DFT results

rhombohedral LiRuO$_3$ [R32]; r²SCAN; ΔE$_f$: -1.45 eV atom⁻¹
monoclinic Ni$_3$Al$_2$F$_{15}$ [Cm]; r2SCAN+U; volumetric mass density: 3.59 g cm⁻³; energy above the lowest-energy combination of other phases: 74 meV atom⁻¹
Hg2CdF4 [R-3m]; GGA-PBE; ΔE$_f$: -1.58 eV atom⁻¹
V6AlGe [Pm-3]; r²SCAN; maximum local magnetic moment: 0.29 Bohr magnetons; J$_s$: 0.26 T; magnitude of the spin polarisation of the Fermi-level density of states: 25 %
trigonal MnCrTe$_2$ [P$\bar{3}$m1]; r2SCAN+rVV10; volumetric mass density: 6.38 g cm⁻³; energy above the lowest-energy combination of other phases: 68 meV atom⁻¹; cohesive energy per atom: 3.46 eV atom⁻¹; total DOS at the Fermi energy: 0.47 per eV per atom
cubic NaFeAlH$_6$ [F$\bar{4}$3m]; GGA-PBE; mean atomic volume: 8.6 A^3/atom
orthorhombic Ba$_3$Cu$_2$S$_2$F$_4$ [Fmmm]; DD-r2SCANH with spin-orbit coupling; E$_g$^dir − E$_g$ (DD-r2SCANH): 0.00 eV
tetragonal AgIn$_3$Sb$_2$Te$_2$ [P$\bar{4}$m2], spin-paired calculation; r2SCAN+rVV10; mean atomic volume: 34.1 A^3/atom